HSE06 hybrid DFT predicts that carbon in an interstitial position in gallium arsenide (GaAs) (charge 0, spin 1, about Cs symmetry, nucleus: As with 4 Ga at 2.42 to 2.46 Å, 4.92 Å from the atom with the most spin, mean of 2 alike) (remark: the isotropic part lacks core polarization; in a test radical the isotropic part was over 25% off the all-electron value) has a Fermi contact hyperfine constant of ⁷⁵As of 32.4 MHz and an axial hyperfine interaction parameter b for ⁷⁵As (where A∥ = a + 2b) of 5.19 MHz.